Simulation summary

r²SCAN+rVV10 predicts that a loss peak (mostly the O-H stretch of OH bonded to Hf and Si) in the infrared difference spectrum (after less before, reacting groups only, field normal to the surface, 20 cm-1 line width) of the step O-H* + O-Hf(OMe)3* → (O)2Hf(OMe)2* + MeOH (earlier: Hf(OMe)4 monomer binds at O-H and loses OMe as MeOH) on amorphous SiO2 surface with 4.1 OH groups per nm² (1.5 nm² cell) (remark: not checked against measurements; one small patch, and a learned potential made the glass; the product may have lower forms) has an IR intensity loss per cell (equivalent single line of the same peak height) of 5.1 km/mol.

r²SCAN+rVV10 predicts that a loss peak (mostly the bend of OH bonded to In and Zr) in the infrared difference spectrum (after less before, reacting groups only, field normal to the surface, 20 cm-1 line width) of the step O-ZrCl3* + H2O → O-ZrCl2(OH)* + HCl (earlier: ZrCl4 binds at O-H and loses Cl as HCl) on amorphous InGaZnO4 surface with 6.9 OH groups per nm² (1.2 nm² cell) (remark: not checked against measurements; one small patch, and a learned potential made the glass; other bonds also changed, which the equation doesn't show; the product may have lower forms) has an IR intensity loss per cell (equivalent single line of the same peak height) of 16 km/mol.

r²SCAN+rVV10 gives a loss peak (mostly the scissor of NH2 bonded to Hf and Si) in the infrared difference spectrum (after less before, reacting groups only, field normal to the surface, 20 cm-1 line width) of the step N-H* + N-HfCl3* → (N)2HfCl2* + HCl (earlier: HfCl4 binds at N-H and loses Cl as HCl) on β-Si3N4(0001) surface terminated with 6.0 NH2 and 6.0 NH per nm² (1.5 nm² cell) (remark: not checked against measurements; the product may have lower forms) an IR intensity loss per cell (equivalent single line of the same peak height) of 6.9 km/mol.

r²SCAN+rVV10 gives a loss peak (mostly the O-H stretch of hydrogen-bonded OH bonded to two Al) in the infrared difference spectrum (after less before, reacting groups only, field normal to the surface, 20 cm-1 line width) of the step O-H* + (O)2MoF4* → (O)3MoF3* + HF (earlier: MoF6 binds at O-H and loses F as HF, then the grafted group loses F as HF to another O-H) on hydroxylated α-Al2O3(0001) (15.3 bridging OH/nm²) (1.4 nm² cell) (remark: not checked against measurements; the product may have lower forms) an IR intensity loss per cell (equivalent single line of the same peak height) of 49 km/mol.